Simulation summary

crystal	symmetry	system	measured	method	result
NbAl8	I4/mmm, no. 139	-	-	HISS	DOS within ~0.2 eV of EF 0.419 states/eV per atom
SnSi8C	R3m	at 6 GPa	-	revTPSS	DOS within ~0.2 eV of EF 0.164 states/eV per atom
Rh2Pt5	C2/m, no. 12	-	-	PET-OMAD-S (machine-learned potential)	bulk modulus B 270 GPa
ordered NbPd2In0.5Ga0.5	Pmmm, no. 47	-	-	HSE06 hybrid DFT	atomic volume 16 Å3/atom
BeSe (beryllium selenide)	P-3m1, no. 164	-	BeSe (zincblende, F-43m): smallest direct gap = 5.5 eV (direct gap at zone centre)	M06-SX	calculated smallest direct gap 5.470 eV; directional harmonic mean hole mass ⟨1/mh*⟩⁻¹ 0.453 m₀
Mg4MnSe4Te	I-4	-	-	PBEsol+DMFT	largest long-lived d-shell local moment in the paramagnetic state 4.841 μB; largest instantaneous d-shell magnetic moment 4.858 μB
PtPdZnGa	P4mm, no. 99	keeping the PtPdAgGa lattice	-	r2SCAN meta-GGA	elastic stiffness c13 105.2 GPa; elastic stiffness c33 147.7 GPa; elastic stiffness c44 39.62 GPa; Hill-averaged Poisson ratio 0.366; polycrystalline longitudinal sound velocity 3.783 km s⁻¹; polycrystalline shear wave velocity 1.741 km s⁻¹
IrAgCu2Al4	P3m1	-	-	optB88-vdW	DOS within ~0.2 eV of EF 0.230 states/eV per atom
KCdCO3Cl	P-6m2, no. 187	-	-	DFT (PBEsol)	enthalpy of formation -1.5 eV/atom
LaNi2S4	I41/a, no. 88	magnetic moments reversed on every other (001) plane	-	HSE06 hybrid DFT	magnetization M 0.1 μ_B/atom
ordered Pb2MgSe2.5Te0.5	P-3m1, no. 164	-1.2% (11-20) biaxial strain	-	AK13	calculated smallest direct gap 1.556 eV
C14H14N4O4	P-1, no. 2	+4.5% (100) biaxial strain	-	rVV10	strain energy per atom 1.206 meV/atom; average in-plane stress (tensile positive) 0.374 GPa
Ga6PAs5	R3	-	-	HSE06 hybrid DFT	enthalpy of formation -0.5 eV/atom
As2SSe2	C2/m, no. 12	at 0.5 GPa	-	r2SCAN+D3(BJ)	directional harmonic mean hole mass ⟨1/mh*⟩⁻¹ 0.439 m₀; optical transition energy (median) 3.046 eV
Hf2ZrVMn2Si4	Cm	+0.8% uniaxial strain along [010]	-	HSE06 hybrid DFT	atomic volume 15 Å3/atom
Sr3Pb5O8	Cm	-	-	HSE06 hybrid DFT	calculated Eg 2.6 eV
NiAu4	I4/mmm, no. 139	-	-	EAM (force field)	bulk modulus B 159 GPa
Mn4PdFe	Amm2, no. 38	-	-	TASK	magnetization M 2.9 μ_B/atom
Hf2SnS4Se2	P3m1, no. 156	-	-	r2SCAN+D3(BJ)	photon energy at which the absorption coefficient reaches 10 μm⁻¹ 2.153 eV; reflectance at 589 nm 33.58 %; refractive index at a wavelength of 589 nm 3.712; refractive index at a wavelength of 193 nm 2.569; imaginary refractive index (193 nm) 1.856
Sr2W3O8	C2/m, no. 12	-	-	DFT (PBEsol)	enthalpy of formation -2.3 eV/atom
Cu3Au-type TiPt3	-	under uniaxial strain of +1% in the [001] direction, other dimensions fixed	-	TPSS	strain energy per atom 1.314 meV/atom; uniaxial tensile stress (negative in compression) 3.542 GPa
RbPbRhF6	F-43m, no. 216	-	-	r2SCAN meta-GGA	enthalpy of formation -2.3 eV/atom
Lu6Zn4CdSi	Cmmm	-	-	PET-MAD-S 1.6 (machine-learned potential)	enthalpy of formation -0.4 eV/atom
Y7Ir2Te2	Imm2, no. 44	-	-	DFT (PBEsol)	DOS within ~0.4 eV of EF 0.808 states/eV per atom